| Compound | Space group | System | Method | Remark | Result | expt. |
|---|---|---|---|---|---|---|
| CaH2 | Fm-3m, No. 225 | - | mBEEF | - | ΔHf -0.6 eV/atom | CaH2 (Pnma): formation enthalpy -186.2 kJ/mol (298 K) |
| FeVAs2 | Pmc21, No. 26 | - | r²SCAN | - | bulk modulus B0 121 GPa | - |
| Co8WTiTa2 | P-4m2, No. 115 | external pressure of 6 GPa | LAK | doubtful | magnetic moment per atom 1.1 Bohr magnetons per atom | - |
| MoNbN2 | R-3m, No. 166 | external pressure of 12 GPa | optB88-vdW | - | density of states within about 0.2 eV of the Fermi energy 0.666 states/eV per atom; Fermi-surface average of vF 5.236 10⁵ m/s | - |
| ordered W0.5Mo0.5N | P-6m2, No. 187 | - | HSE06 | - | density of states within about 0.2 eV of the Fermi energy 0.427 states/eV per atom; Fermi-surface average of vF 7.610 10⁵ m/s | - |
| CaC2-III | C2/m, No. 12 | - | PBEsol | - | total (electronic + ionic) dielectric constant 9 | - |
| CrMg2CaSe4 | Fmmm, No. 69 | - | PBEsol+DMFT | not the ground state | highest long-lived on-site d-electron moment in the paramagnetic (PM) phase 4.060 Bohr magnetons; largest instantaneous d-electron local moment 4.155 Bohr magnetons | - |
| CdTiSeO6 | P-31c | on the lattice of CdTiTeO6 | PBEsol | - | computed Eg (direct) 1.574 eV | - |